BiTa3S6 in P63/mcm / DFT-r2SCAN / ρ 7.53 g/cm3 / cohesive energy per atom 5.40 eV atom⁻¹ / DOS at EF 0.17 per eV per atom